Computed values

compound  case  method  remark  result
C on Si's site with added F near the interface of nitrided SiO2 on the polar faces of 4H-SiC  5.8 Å into the 4H-SiC from interface 1, the Si face, (0001), of 4H-SiC against nitrided SiO2  HISS  one site in one model; not checked against measurements  passivation reaction energy (negative if exothermic) exchanging atoms with F2 molecules (Fermi level at mid-gap of 4H-SiC) 0.80 eV; passivation reaction energy (negative if exothermic) from HF, releasing 1/2 H2 (Fermi level at mid-gap of 4H-SiC) 3.84 eV
substitutional N on an O site with added F near the amorphous HfO2/amorphous In2O3 interface  0.6 Å into the amorphous In2O3 from interface 1  r²SCAN  one site in one model; includes a wider rearrangement of the stack; an unsure charge correction; the defect moves or rebonds away from this site; its depth differs with its charge; not checked against measurements  passivation reaction energy (negative if exothermic) exchanging atoms with F2 molecules (Fermi level at mid-gap of amorphous In2O3) -2.86 eV; passivation reaction energy (negative if exothermic) from HF, releasing 1/2 H2 (Fermi level at mid-gap of amorphous In2O3) -0.04 eV